[a dielectric-dependent hybrid + spin-orbit coupling] junction between KTaO3 and KTa0.5Nb0.5O3, strained to KTa0.5Nb0.5O3 (001) (remark: this method failed a lab check: barrier for electrons): electron barrier from the first layer into the second = -0.371 eV
[r²SCAN+rVV10 with HSE06 band edges] NiAl(110)/rock salt-type KCl(001): electron barrier = 3.89 eV
[r²SCAN with HSE06 band edges] YCu5 on top of InAlP2(001) (remark: this method failed its lab check): electron barrier = 0.70 eV, hole barrier = 1.54 eV
[HSE06 + spin-orbit coupling] junction between AlAs and AlGaP (Al content 87.5%), strained to AlAs0.3125P0.6875 (001): electron barrier from the first layer into the second = -0.171 eV, hole barrier from the first layer into the second = 0.512 eV, theoretical first layer's gap = 1.774 eV, theoretical second layer's gap = 2.115 eV